Computed values

* NaLiNb2S4 [P-3m1, no. 164]: r²SCAN elastic tensor component C13 35.96 GPa, elastic tensor component C33 143.4 GPa, elastic tensor component C44 47.52 GPa, Poisson's ratio (Voigt–Reuss–Hill average) 0.222, longitudinal sound velocity v_l (polycrystalline) 6.183 km s⁻¹, transverse elastic wave velocity in the polycrystal 3.696 km s⁻¹
* YCuTe2 [P-3m1, no. 164]: r²SCAN elastic tensor component C13 37.21 GPa, elastic tensor component C33 113.2 GPa, elastic tensor component C44 19.80 GPa, Poisson's ratio (Voigt–Reuss–Hill average) 0.348, longitudinal sound velocity v_l (polycrystalline) 3.568 km s⁻¹, transverse elastic wave velocity in the polycrystal 1.722 km s⁻¹